MnP2O6 (space group C2/c)
functional: r2SCAN+U
total magnetic moment per atom: 0.00 Bohr magnetons per atom

Li₄NCl (space group R-3m, rhombohedral)
functional: r2SCAN+rVV10
total magnetic moment per atom: 0.00 Bohr magnetons per atom

Cs₂MgI₂Br₂ (space group I4/mmm, tetragonal)
functional: r2SCAN
total magnetic moment per atom: 0.00 Bohr magnetons per atom

Li₂IrP (space group P6₃/mmc, hexagonal)
functional: r2SCAN
total magnetic moment per atom: 0.00 Bohr magnetons per atom

DyCo2Ge2 (space group I4/mmm)
functional: PBE
remark: 4f moments left out
total magnetic moment per atom: 0.00 Bohr magnetons per atom

KInOF₂ (space group P4/mmm, tetragonal)
functional: r2SCAN
total magnetic moment per atom: 0.00 Bohr magnetons per atom

K₂MnIrO₆ (space group Fm-3m, cubic)
functional: r2SCAN+U
total magnetic moment per atom: 0.12 Bohr magnetons per atom

RbTiF₅ (space group P6₃/m, hexagonal)
functional: r2SCAN+U
total magnetic moment per atom: 0.00 Bohr magnetons per atom